Simulation summary

Cl_N in 2H-AlN (charge -1, spin 1/2, about Cs symmetry, nucleus: Al with 3 N at 1.88 to 1.97 Å and 1 Cl at 2.36 Å, 2.94 Å from the atom with the most spin, mean of 2 alike) was studied in HSE06, where its quadrupole coupling constant CQ(²⁷Al) equals 8.10 MHz, its η equals 0.88, its N↑ − N↓ in the atom's Voronoi cell equals 0.141 electrons, its s-orbital spin population in the atom's PAW sphere equals 0.024 electrons, its l = 1 component of the spin population in the atom's PAW sphere equals 0.032 electrons and its integrated d spin density inside the atomic PAW sphere equals 0.007 electrons.